Simulation summary

Q: What does DFT-r2SCAN give for interstitial Br in CoNi3Si4 [P21/m] (remark: with the framework broken)?
A: The Eb of one added Br atom is -5.68 eV.

Task: estimate the DFT-r2SCAN result for a Br interstitial (Br_i) in MnCo10B3 [Fm-3m].
Answer: Eb of one added Br atom -2.91 eV, effective volume of one added bromine atom 12.3 Å3 and M_tot(host cell + one Br atom) − M_tot(host cell) -0.25 μ_B

Task: estimate the DFT-r2SCAN result for a Br interstitial (Br_i) in ordered Hf0.5Zr0.5N [R-3m] (remark: with one N atom pushed out of its site, with the framework broken).
Answer: Eb of one added Br atom -9.16 eV

Task: estimate the DFT-r2SCAN result for a Br interstitial (Br_i) in Zr3GaO [Cmcm] (remark: with the framework broken).
Answer: Eb of one added Br atom -3.82 eV